Calculated properties

FePt3 [P63/mmc], neutral H interstitial, 24-atom cell, Pt-rich by PBEsol -> ΔEf 0.4 eV
In₇P₂Sb₅ [Cm, monoclinic], neutral P monovacancy (site 1 of 2), 42-atom supercell, referenced to the pure elements by PET-OMat-S (machine-learned potential) -> ΔEf 1.8 eV
Y2ScNiCu2Al3 [Amm2], neutral Al interstitial, 36-atom cell, from the pure elements by SevenNet-0 (machine-learned potential) -> ΔEf 1.0 eV
TaSiTe [P4/nmm, tetragonal], neutral Si-on-Te antisite defect, 24-atom supercell, referenced to the pure elements by LDA (remark: doubtful: it includes the strain energy of another functional's geometry) -> ΔEf 1.3 eV
NaFeS₂O₈ [C2/m, monoclinic], neutral S monovacancy, 36-atom supercell, referenced to the pure elements by PBEsol (remark: not the ground state) -> ΔEf 7.7 eV
TiSi (titanium monosilicide) [Cmmm, orthorhombic], neutral Si monovacancy, 32-atom cell, Ti-rich growth conditions by WC (remark: doubtful: it includes the strain energy of another functional's geometry) -> ΔEf 1.0 eV
Co₆Hf₂ZrSi₆ [C2/m, monoclinic], neutral Hf monovacancy, 30-atom supercell, referenced to the pure elements by r2SCAN+rVV10 -> ΔEf 4.3 eV
Ba₃Sc₂BiO₉ [P3̄m1, trigonal], neutral Ba monovacancy (site 2 of 2), 30-atom supercell, referenced to the pure elements by PET-OMAD-S (machine-learned potential) -> ΔEf 9.6 eV
Cd₄Zn₄Se₇Te [Pmm2, orthorhombic], neutral Zn monovacancy (site 1 of 4), 32-atom supercell, referenced to the pure elements by MACE-MPA-0 (machine-learned potential) -> ΔEf 1.9 eV
PbSnSSe [P2/m, monoclinic], neutral Se monovacancy, 32-atom supercell, referenced to the pure elements by r2SCAN+SOC (remark: doubtful: it includes the strain energy of another functional's geometry) -> ΔEf 1.5 eV
Mn₃PtN [P4̄m2, tetragonal], neutral interstitial O atom, 40-atom supercell, referenced to the pure elements by HSE06 (remark: doubtful: it includes the strain energy of another functional's geometry) -> ΔEf -0.1 eV
Ta₃Mn₇FeAl [P3m1, trigonal], neutral Al-on-Ta antisite defect (next to 3 Al, 3 Fe, 9 Mn and 1 Ta), 36-atom supercell, referenced to the pure elements by r2SCAN -> ΔEf 0.7 eV
ordered CdS₀.₅Te₀.₅ [P3m1, trigonal], neutral interstitial Te, 36-atom supercell, referenced to the pure elements by PBEsol -> ΔEf 1.4 eV
K3TaSeTe3 [R3m], neutral Ta-on-Te antisite, 32-atom cell, from the pure elements by PBEsol -> ΔEf 7.2 eV
AuAg₈In₃ [P3m1, trigonal], neutral In-on-Au antisite defect, 48-atom supercell, referenced to the pure elements by rMS-RPBEl (remark: doubtful: it includes the strain energy of another functional's geometry) -> ΔEf -0.4 eV
V₅Al₂C₃ [R3̄m, rhombohedral], neutral C monovacancy (site 1 of 2), 40-atom supercell, referenced to the pure elements by HSE06 (remark: doubtful: it includes the strain energy of another functional's geometry) -> ΔEf 2.8 eV
famatinite-type In₀.₂₅Ga₀.₇₅N, neutral interstitial F atom, 32-atom supercell, referenced to the pure elements by BLYP (remark: doubtful: it includes the strain energy of another functional's geometry) -> ΔEf 1.6 eV
CsGdS₂ [R3̄m, rhombohedral], neutral Gd monovacancy, 28-atom supercell, referenced to the pure elements by PET-OMat-S (machine-learned potential) -> ΔEf 9.2 eV
LaNi3GaB [P-31m], neutral Ga-on-B antisite, 36-atom cell, from the pure elements by BEEF-vdW (remark: doubtful: it includes the strain energy of another functional's geometry) -> ΔEf 1.6 eV
HfWO₅ [Pm, monoclinic], neutral W monovacancy (site 2 of 2), 28-atom supercell, referenced to the pure elements by AM05 (remark: doubtful: it includes the strain energy of another functional's geometry) -> ΔEf 15.4 eV
La₂Rh₄Ga₃Al [P4̄m2, tetragonal], neutral Rh monovacancy (site 3 of 3), 30-atom supercell, referenced to the pure elements by HSE06 (remark: doubtful: it includes the strain energy of another functional's geometry) -> ΔEf 2.2 eV
Cs₄Cu₂SbBi [Amm2, orthorhombic], neutral Sb monovacancy, 32-atom supercell, referenced to the pure elements by r2SCAN+D3(BJ) -> ΔEf 3.3 eV
SnGe10Si [P3m1], neutral Si vacancy, 48-atom cell, from the pure elements by BEEF-vdW (remark: doubtful: it includes the strain energy of another functional's geometry) -> ΔEf 1.3 eV
WCu₄ [Pm, monoclinic], neutral Cu-on-W antisite defect (14-fold site), 30-atom cell, Cu-rich growth conditions by HSE06 (remark: doubtful: it includes the strain energy of another functional's geometry) -> ΔEf 0.9 eV